formula & case & method & remark & result \\
\hline
reaction Co(EtCp)2* + H* → Co(EtCp)* + EtCpH* on Co(0001) & EtCpH: 1-ethylcyclopentadiene & optB88-vdW//rev-vdW-DF2 & the same calculation in rev-vdW-DF2 missed its lab check; the path may rise further; an H atom lies under the surface at this top, so a lower path may exist; only an estimate, as no saddle converged & barrier height from the separately adsorbed reactants 1.31 eV \\
the reaction HI* + O* → OH* + I* on Mo(110) precovered with 10.7 O per nm² & 1.12 nm² cell & RPBE//rev-vdW-DF2 & the layer has a lower arrangement that the search missed & barrier height from the separately adsorbed reactants 0.99 eV; reverse E$_{a}$ relative to isolated adsorbed products 1.96 eV; transition-state destabilisation relative to the clean surface, both energies referenced to the gas (positive = less stable) 1.39 eV \\
reaction Rh(hfac)(CO)2* + O* → Rh(hfac)(CO)* + CO2* on Rh(111) precovered with 7.6 O per nm² & 1.57 nm² cell, hfac: hexafluoroacetylacetonate & RPBE//rev-vdW-DF2 & the layer rearranges into a higher form than its reference, and a lower one may exist; the layer has a lower arrangement that the search missed; the search may have missed a lower arrangement of the layer; the barrier may be too low, as DFT didn't follow the whole path; DFT didn't follow the whole path & barrier height from the separately adsorbed reactants 1.42 eV \\
reaction Ti(CH3)2Cp2* + H* → Ti(CH3)Cp2* + CH4* on Si-terminated C54-TiSi2(111) precovered with 13.2 H per nm² & periodic surface cell of 1.82 square nanometres & optB88-vdW//rev-vdW-DF2 & the same calculation in rev-vdW-DF2 missed its lab check on clean surfaces' barriers; the surface itself rearranges; the layer rearranges into a lower form than its reference; the layer has a lower arrangement that the search missed; the search may have missed a lower arrangement of the layer; may include a further rebuilding of the surface; only an estimate, as no saddle converged & barrier height from the separately adsorbed reactants 1.19 eV \\
Langmuir–Hinshelwood step cyclo[C(CH$_{2}$O)CHCHCHCH](a) + O(a) → cyclo[C(CHO)CHCHCHCH](a) + OH(a) over Ir(100) & - & rev-vdW-DF2 & this method missed its lab check & barrier height from the separately adsorbed reactants 1.25 eV \\
surface reaction between WCl$_{5}$* and Si(CH$_{3}$)$_{3}$* giving WCl$_{4}$* and SiCl(CH$_{3}$)$_{3}$* on tungsten (110) & - & optB88-vdW//rev-vdW-DF2 & the same calculation in rev-vdW-DF2 missed its lab check; only an estimate, as no saddle converged & barrier height from the separately adsorbed reactants 2.26 eV \\
reaction Hf(NH2)Cp2* + H* → Hf(NH2)(Cp)* + CpH* on Hf/N-terminated HfN(100) & - & r2SCAN+rVV10//rev-vdW-DF2 & the same calculation in rev-vdW-DF2 missed its lab check; the saddle is only one stage's, and another may be higher; a lower path, on which other bonds change too, may exist; the barrier may be far too high, as the path may not begin at the reactant's lowest pose; DFT didn't follow the whole path & barrier height from the separately adsorbed reactants 2.29 eV \\
reaction HI* + O* → OH* + I* on Al/Cu-terminated η2-CuAl(001) (axes b < c < a) & - & optB88-vdW//rev-vdW-DF2 & the same calculation in rev-vdW-DF2 missed its lab check & barrier height from the separately adsorbed reactants 0.36 eV \\
the reaction Zr(CH3O)(MeCp)2(CH3)* + H* → Zr(CH3O)(MeCp)2* + CH4* on Si-terminated ZrSi2(021) (axes c < a < b) & - & RPBE//rev-vdW-DF2 & the saddle is only one stage's, and another may be higher; DFT didn't follow the whole path & barrier height from the separately adsorbed reactants 1.41 eV \\
surface reaction RuOF$_{4}$(ads) + Zn(ads) → RuOF$_{3}$(ads) + ZnF(ads) on Ru(0001) bearing 15.7 preadsorbed Zn per nm² & periodic surface cell of 1.02 square nanometres & r2SCAN+rVV10//rev-vdW-DF2 & the same calculation in rev-vdW-DF2 missed its lab check on clean surfaces' barriers; an adsorbed state may be short-lived; the path may rise further; the barrier may be too low, as DFT didn't follow the whole path; a lower minimum lies just before the saddle; only an estimate, as no saddle converged; the top lies below the separated reactants or products & barrier height from the separately adsorbed reactants -0.16 eV \\
the reaction SiCl* + H* → HCl* + Si* on Ni-terminated δ-Ni2Si(100) (axes b < a < c) precovered with 15.3 Si per nm² & 1.05 nm² cell & r2SCAN+rVV10//rev-vdW-DF2 & the same calculation in rev-vdW-DF2 missed its lab check on clean surfaces' barriers; the surface itself rearranges; the barrier may be too high, as the path starts above the reactants' lowest state & barrier height from the separately adsorbed reactants 1.95 eV \\
step RuCl4(ad) + Al(ad) → RuCl3(ad) + AlCl(ad) on the Al/Ru termination of RuAl(110) & - & r2SCAN+rVV10//rev-vdW-DF2 & the same calculation in rev-vdW-DF2 missed its lab check; the slab's lower magnetic state isn't used & barrier height from the separately adsorbed reactants 0.66 eV \\
reaction CoCl2* + Al* → AlCl* + CoCl* on Al/Co-terminated CoAl(110) precovered with 14.3 Al per nm² & periodic surface cell of 0.91 square nanometres & optB88-vdW//rev-vdW-DF2 & the same calculation in rev-vdW-DF2 missed its lab check on clean surfaces' barriers; an adsorbed state may be short-lived; it may split as it lands; the barrier may be too low, as DFT didn't follow the whole path; DFT didn't follow the whole path; the top lies below the separated reactants or products & barrier height from the separately adsorbed reactants -0.02 eV \\
reaction HfCpCl3* + H* → HfCpCl2* + HCl* on Si-terminated HfSi(210) (axes b < c < a) & - & r2SCAN+rVV10//rev-vdW-DF2 & the same calculation in rev-vdW-DF2 missed its lab check; a reactant or product has no intact minimum & barrier height from the separately adsorbed reactants 2.08 eV \\
step SiH$_{4}$* + F* -> SiH$_{3}$* + HF* on Si-terminated tetragonal MoSi$_{2}$(112) at 9.7 F per nm² precoverage & periodic surface cell of 1.24 square nanometres & rev-vdW-DF2 & this method missed its lab check on clean surfaces' barriers; the surface itself rearranges; the layer rearranges into a higher form than its reference, and a lower one may exist; may include a further rebuilding of the surface & barrier height from the separately adsorbed reactants 2.34 eV; reverse E$_{a}$ relative to isolated adsorbed products 1.63 eV; transition-state destabilisation relative to the clean surface, both energies referenced to the gas (positive = less stable) 1.22 eV \\
elementary step Al(N(CH$_{3}$)$_{2}$)3* + ZrBr$_{4}$* → Al(N(CH$_{3}$)$_{2}$)3Br* + ZrBr$_{3}$* over the Al-terminated D023 ZrAl$_{3}$(110) slab & - & r2SCAN+rVV10//rev-vdW-DF2 & the same calculation in rev-vdW-DF2 missed its lab check & barrier height from the separately adsorbed reactants 1.44 eV \\
reaction TiCl4* + Al* → TiCl3* + AlCl* on Al-terminated γ-TiAl(110) precovered with 17.5 Al per nm² & periodic surface cell of 1.37 square nanometres & RPBE//rev-vdW-DF2 & the barrier may be too low, as DFT didn't follow the whole path; DFT didn't follow the whole path & barrier height from the separately adsorbed reactants 0.10 eV \\
the reaction Ni(tmeda)Cl2* + Al(CH3)2* → Ni(tmeda)Cl* + Al(CH3)2Cl* on Al-terminated Ni2Al3(10-11) & tmeda: tetramethylethylenediamine & rev-vdW-DF2 & this method missed its lab check; a lower path, on which other bonds change too, may exist; a much lower path may exist & barrier height from the separately adsorbed reactants 1.36 eV \\
reaction NiCl2* + SiH3* → NiCl* + SiH3Cl* on Ni/Si-terminated NiSi(010) (axes b < a < c) & - & optB88-vdW//rev-vdW-DF2 & the same calculation in rev-vdW-DF2 missed its lab check; a pose with a barely broken bond is lower & barrier height from the separately adsorbed reactants 0.42 eV \\
Ni(tmeda)Cl$_{2}$* + B* → Ni(tmeda)Cl* + BCl* on the Ni(111) surface & tmeda: tetramethylethylenediamine & rev-vdW-DF2 & this method missed its lab check; the path may rise further; only an estimate, as no saddle converged & barrier height from the separately adsorbed reactants 0.06 eV \\
Ni(CH$_{2}$CHCH$_{2}$)$_{2}$* + H* → Ni(CH$_{2}$CHCH$_{2}$)* + CH$_{3}$CHCH$_{2}$* on Al/Ni-terminated NiAl(110) with 10.7 H/nm² precoverage & periodic surface cell of 0.94 square nanometres & rev-vdW-DF2 & this method missed its lab check on clean surfaces' barriers; the layer rearranges into a higher form than its reference, and a lower one may exist & barrier height from the separately adsorbed reactants 0.99 eV \\
surface step Si$_{3}$H$_{8}$* + Cl* → SiH$_{3}$SiH$_{2}$SiH$_{2}$* + HCl* on the Si-terminated CoSi$_{2}$(111) surface carrying 9.0 preadsorbed Cl per nm² & periodic surface cell of 1.12 square nanometres & rev-vdW-DF2 & this method missed its lab check on clean surfaces' barriers; the surface itself rearranges; the layer rearranges into a higher form than its reference, and a lower one may exist; the barrier may be too high, as the path starts above the reactants' lowest state; may include a further rebuilding of the surface; a lower path may have been missed; only an estimate, as no saddle converged & barrier height from the separately adsorbed reactants 3.24 eV; reverse E$_{a}$ relative to isolated adsorbed products 2.65 eV \\
H*-assisted removal of one ligand from Pt(acac)2* as Hacac* to leave Pt(acac)* on Pt(111) & Hacac: acetylacetone (enol), acac: acetylacetonate & optB88-vdW//rev-vdW-DF2 & the same calculation in rev-vdW-DF2 missed its lab check; the saddle is only one stage's, and another may be higher; DFT didn't follow the whole path & barrier height from the separately adsorbed reactants 1.39 eV \\
reaction ScI3* + SiH3* → ScI2* + SiH3I* on Sc/Si-terminated ScSi(010) (axes c < a < b) & - & RPBE//rev-vdW-DF2 & the barrier may be too low, as DFT didn't follow the whole path; the path's real top is probably higher; only an estimate, as no saddle converged; the top lies below the separated reactants or products & barrier height from the separately adsorbed reactants 1.34 eV \\